Simulation summary

compound & case & method & remark & result \\
\hline
gaseous InH(NEt2) & name: (diethylamido)hydridoindium & ωB97M-V//ωB97X-D3(BJ) & - & In 5p share of the extra electron's orbital in the relaxed anion 44 %; In 5s share of the extra electron's orbital in the relaxed anion 31 %; H 1s share of the extra electron's orbital in the relaxed anion 17 %; root-mean-square radius of the extra electron's orbital in the relaxed anion 2.1 Å \\
gaseous In(CF3) & name: (trifluoromethyl)indium & ωB97M-V//ωB97X-D3(BJ) & - & In 5p share of the extra electron's orbital in the relaxed anion 96 %; root-mean-square radius of the extra electron's orbital in the relaxed anion 2.6 Å \\
gaseous InHBr & name: bromohydridoindium & ωB97M-V//ωB97X-D3(BJ) & - & In 5p share of the extra electron's orbital in the relaxed anion 35 %; In 5s share of the extra electron's orbital in the relaxed anion 29 %; H 1s share of the extra electron's orbital in the relaxed anion 21 %; Br 4p share of the extra electron's orbital in the relaxed anion 11 %; root-mean-square radius of the extra electron's orbital in the relaxed anion 2.2 Å \\
gaseous InMe2(nPr) & name: dimethyl(propyl)indium & ωB97M-V//ωB97X-D3(BJ) & - & In 5p share of the extra electron's orbital in the relaxed anion 57 %; In 5s share of the extra electron's orbital in the relaxed anion 17 %; C 2p share of the extra electron's orbital in the relaxed anion 10 %; H 1s share of the extra electron's orbital in the relaxed anion 5 %; share of the extra electron's orbital in the relaxed anion that lies outside the free atoms' occupied shells 7 %; root-mean-square radius of the extra electron's orbital in the relaxed anion 2.4 Å \\
gaseous InEt2 & name: diethylindium & ωB97M-V//ωB97X-D3(BJ) & - & In 5p share of the extra electron's orbital in the relaxed anion 35 %; In 5s share of the extra electron's orbital in the relaxed anion 29 %; C 2p share of the extra electron's orbital in the relaxed anion 20 %; H 1s share of the extra electron's orbital in the relaxed anion 5 %; share of the extra electron's orbital in the relaxed anion that lies outside the free atoms' occupied shells 7 %; root-mean-square radius of the extra electron's orbital in the relaxed anion 2.3 Å \\
gaseous In(C5Me5) & name: (pentamethylcyclopentadienyl)indium & ωB97M-V//ωB97X-D3(BJ) & the ion is at best metastable & In 5p share of the extra electron's orbital in the relaxed anion 92 %; C 2p share of the extra electron's orbital in the relaxed anion 5 %; root-mean-square radius of the extra electron's orbital in the relaxed anion 3.1 Å \\
gaseous InMe2(OSiH3) & name: dimethyl(siloxo)indium & ωB97M-V//ωB97X-D3(BJ) & - & In 5p share of the extra electron's orbital in the relaxed anion 44 %; In 5s share of the extra electron's orbital in the relaxed anion 24 %; C 2p share of the extra electron's orbital in the relaxed anion 12 %; H 1s share of the extra electron's orbital in the relaxed anion 4 %; share of the extra electron's orbital in the relaxed anion that lies outside the free atoms' occupied shells 8 %; root-mean-square radius of the extra electron's orbital in the relaxed anion 2.2 Å \\
gaseous In(SiCl3)Cl2 & name: dichloro(trichlorosilyl)indium & ωB97M-V//ωB97X-D3(BJ) & - & In 5p share of the extra electron's orbital in the relaxed anion 31 %; In 5s share of the extra electron's orbital in the relaxed anion 28 %; Cl 3p share of the extra electron's orbital in the relaxed anion 22 %; Si 3s share of the extra electron's orbital in the relaxed anion 6 %; share of the extra electron's orbital in the relaxed anion that lies outside the free atoms' occupied shells 8 %; root-mean-square radius of the extra electron's orbital in the relaxed anion 2.3 Å \\
gaseous InMe(NMe2)2 & name: bis(dimethylamido)(methyl)indium & ωB97M-V//ωB97X-D3(BJ) & - & In 5p share of the extra electron's orbital in the relaxed anion 39 %; In 5s share of the extra electron's orbital in the relaxed anion 23 %; N 2p share of the extra electron's orbital in the relaxed anion 16 %; C 2p share of the extra electron's orbital in the relaxed anion 8 %; H 1s share of the extra electron's orbital in the relaxed anion 5 %; share of the extra electron's orbital in the relaxed anion that lies outside the free atoms' occupied shells 7 % \\
gaseous InMe(iBu) & name: isobutyl(methyl)indium & ωB97M-V//ωB97X-D3(BJ) & - & In 5p share of the extra electron's orbital in the relaxed anion 34 %; In 5s share of the extra electron's orbital in the relaxed anion 30 %; C 2p share of the extra electron's orbital in the relaxed anion 20 %; H 1s share of the extra electron's orbital in the relaxed anion 5 %; C 2s share of the extra electron's orbital in the relaxed anion 4 %; share of the extra electron's orbital in the relaxed anion that lies outside the free atoms' occupied shells 6 % \\
gaseous InMe2(OiPr) & name: isopropoxodimethylindium & ωB97M-V//ωB97X-D3(BJ) & - & In 5p share of the extra electron's orbital in the relaxed anion 43 %; In 5s share of the extra electron's orbital in the relaxed anion 23 %; C 2p share of the extra electron's orbital in the relaxed anion 12 %; H 1s share of the extra electron's orbital in the relaxed anion 5 %; O 2p share of the extra electron's orbital in the relaxed anion 5 %; share of the extra electron's orbital in the relaxed anion that lies outside the free atoms' occupied shells 9 % \\
gaseous InH2(SMe) & name: dihydrido(methanethiolato)indium & ωB97M-V//ωB97X-D3(BJ) & - & In 5p share of the extra electron's orbital in the relaxed anion 57 %; In 5s share of the extra electron's orbital in the relaxed anion 18 %; H 1s share of the extra electron's orbital in the relaxed anion 10 %; S 3p share of the extra electron's orbital in the relaxed anion 10 %; share of the extra electron's orbital in the relaxed anion that lies outside the free atoms' occupied shells 6 %; root-mean-square radius of the extra electron's orbital in the relaxed anion 2.2 Å \\
gaseous InH2 & name: indium dihydride & ωB97M-V//ωB97X-D3(BJ) & - & In 5p share of the extra electron's orbital in the relaxed anion 52 %; In 5s share of the extra electron's orbital in the relaxed anion 27 %; H 1s share of the extra electron's orbital in the relaxed anion 19 %; root-mean-square radius of the extra electron's orbital in the relaxed anion 2.1 Å \\
gaseous In(tBu)2 & name: bis(tert-butyl)indium & ωB97M-V//ωB97X-D3(BJ) & - & In 5p share of the extra electron's orbital in the relaxed anion 41 %; In 5s share of the extra electron's orbital in the relaxed anion 23 %; C 2p share of the extra electron's orbital in the relaxed anion 22 %; H 1s share of the extra electron's orbital in the relaxed anion 6 %; share of the extra electron's orbital in the relaxed anion that lies outside the free atoms' occupied shells 4 %; root-mean-square radius of the extra electron's orbital in the relaxed anion 2.4 Å \\
gaseous InMe2(iPr) & name: isopropyldimethylindium & ωB97M-V//ωB97X-D3(BJ) & - & In 5p share of the extra electron's orbital in the relaxed anion 56 %; In 5s share of the extra electron's orbital in the relaxed anion 17 %; C 2p share of the extra electron's orbital in the relaxed anion 10 %; H 1s share of the extra electron's orbital in the relaxed anion 6 %; share of the extra electron's orbital in the relaxed anion that lies outside the free atoms' occupied shells 7 %; root-mean-square radius of the extra electron's orbital in the relaxed anion 2.3 Å \\
gaseous InMe2(OH) & name: hydroxodimethylindium & ωB97M-V//ωB97X-D3(BJ) & - & In 5p share of the extra electron's orbital in the relaxed anion 41 %; In 5s share of the extra electron's orbital in the relaxed anion 23 %; C 2p share of the extra electron's orbital in the relaxed anion 10 %; O 2p share of the extra electron's orbital in the relaxed anion 6 %; H 1s share of the extra electron's orbital in the relaxed anion 5 %; share of the extra electron's orbital in the relaxed anion that lies outside the free atoms' occupied shells 11 % \\
gaseous In(CF3)3 & name: tris(trifluoromethyl)indium & ωB97M-V//ωB97X-D3(BJ) & - & In 5p share of the extra electron's orbital in the relaxed anion 47 %; In 5s share of the extra electron's orbital in the relaxed anion 26 %; C 2p share of the extra electron's orbital in the relaxed anion 7 %; F 2p share of the extra electron's orbital in the relaxed anion 6 %; C 2s share of the extra electron's orbital in the relaxed anion 5 %; share of the extra electron's orbital in the relaxed anion that lies outside the free atoms' occupied shells 8 % \\
gaseous InHCl2 & name: dichlorohydridoindium & ωB97M-V//ωB97X-D3(BJ) & - & In 5p share of the extra electron's orbital in the relaxed anion 37 %; In 5s share of the extra electron's orbital in the relaxed anion 29 %; Cl 3p share of the extra electron's orbital in the relaxed anion 17 %; H 1s share of the extra electron's orbital in the relaxed anion 11 %; share of the extra electron's orbital in the relaxed anion that lies outside the free atoms' occupied shells 7 %; root-mean-square radius of the extra electron's orbital in the relaxed anion 2.1 Å \\